First-principles data

non-crystalline InGaZnO4, O atom (bonded to 2 In, 1 Ga and 1 Zn; 2.87 Å from the defect) at an O vacancy holding one H (charge +1; as H on metal; the missing O was bonded to 3 In and 1 Ga; nearest metals In at 2.2 Å, Ga at 2.3 Å, In at 2.3 Å, In at 2.7 Å and Ga at 3.6 Å) | DFT-r2SCAN (remark: not checked against measurements; a learned potential made the glass; without the cell's charged background, about 0.2 eV higher per unit of positive charge; with the core hole its sign may differ) | initial-state contribution to the O 1s binding energy shift from the average over O atoms in the defect-free film: 0.24 eV | ΔE_B(O 1s, initial state) with respect to the same site in the defect-free cell: -0.06 eV